Ca$_{2}$NiIr$_{3}$Sb$_{4}$ (space group P$\bar{4}$m2) by r2SCAN → plasma frequency 3.79 eV, √⟨v_F²⟩ 4.63 ×10⁵ m/s, product of resistivity and mean free path 17.3 ×10⁻¹⁶ Ω m², ħω_p,min 1.99 eV, largest intraband plasma frequency 4.42 eV, ρλ product along the best axis 12.7 ×10⁻¹⁶ Ω m²
Ba$_{2}$Au$_{15}$Sn$_{2}$ (space group R$\bar{3}$m) by r2SCAN → formation energy per atom -0.31 eV per atom
Sr$_{3}$Ga$_{2}$(SeO$_{3}$)$_{6}$ (space group R$\bar{3}$c) by r2SCAN → mean net atomic charge of Sr from Bader analysis 1.71 e, mean net atomic charge of Ga from Bader analysis 2.07 e, mean net atomic charge of Se from Bader analysis 2.04 e, mean net atomic charge of O from Bader analysis -1.19 e
Sc2MgRh4Zn (space group R-3m) by r2SCAN → C11 245 GPa, C12 110 GPa, C13 104 GPa, C33 248 GPa, C44 63.9 GPa, C14 -6.0 GPa
HfCoRu$_{2}$B (space group P4/mmm) by r2SCAN → (ρλ)_max (worst transport axis) 19.9 ×10⁻¹⁶ Ω m²
Mg$_{6}$CuIn (space group I4/mmm) by r2SCAN → C11 68.1 GPa, C12 24.7 GPa, C13 44.7 GPa, C33 54.8 GPa, C44 30.0 GPa, C66 26.4 GPa
C$_{8}$H$_{32}$Mg$_{2}$N$_{2}$O$_{24}$ (space group P$\bar{1}$) by r2SCAN+rVV10 → mean net atomic charge of N from Bader analysis -1.27 e, mean net atomic charge of H from Bader analysis 0.63 e, mean net atomic charge of Mg from Bader analysis 1.78 e, mean net atomic charge of C from Bader analysis 1.19 e, mean net atomic charge of O from Bader analysis -1.28 e
CaMgAgAu (space group F$\bar{4}$3m) by r2SCAN → Ca 3d projected DOS at the Fermi level (states/eV per Ca atom) 0.52, Ag 4d projected DOS at the Fermi level (states/eV per Ag atom) 0.025, Au 5d projected DOS at the Fermi level (states/eV per Au atom) 0.045